Simulation summary

Crystal & Symmetry & Case & Theory & Remark & Highest-frequency Γ mode without LO–TO splitting [cm-1] \\
\hline
HfTi$_2$Mo$_2$N$_5$ & R$\bar{3}$m, #166 & - & PET-OMat-S (machine-learned potential) & without LO-TO splitting & 545 \\
Mo$_2$Co$_2$Al & Immm, #71 & - & EAM (force field) & without LO-TO splitting & 418 \\
L21 UNi$_2$In & - & (001) in-plane biaxial strain of +2.4% & SevenNet-l3i5 (machine-learned potential) & without LO-TO splitting & 159 \\
C$_{10}$H$_6$Tl$_2$F$_4$N$_4$ & C2/m, #12 & pressurized to 4 GPa & HSE06+D3(BJ) & without LO-TO splitting & 3314 \\
CoCuP & F$\bar{4}$3m, #216 & - & DFT (PBEsol) & without LO-TO splitting & 365 \\
C$_{26}$H$_{10}$N$_4$ & P$\bar{1}$, #2 & - & r²SCAN+D3(BJ) & without LO-TO splitting & 3205 \\
ordered Hf$_{0.25}$Zr$_{0.75}$O$_2$ & R$\bar{3}$m, #166 & - & MACE-MPA-0 (machine-learned potential) & without LO-TO splitting & 648 \\
Ti$_3$Ir & P4/mmm, #123 & - & DFT (LDA) & without LO-TO splitting & 275 \\